Calculated properties

Within r²SCAN+rVV10, a cluster of 2 Pt atoms on a MoSe2 monolayer (lowest flat-lying form) (remark: the flat form isn't level) is found to have a shortest Pt-Pt distance within the cluster of 2.64 Å, a shortest distance to a surface Se atom of 2.28 Å, a net Bader charge on the cluster of -0.31 e, a net Hirshfeld spin moment on the cluster of 0.0 μB and an adhesion energy against the free cluster frozen in this shape (positive if bound) of 3.27 eV.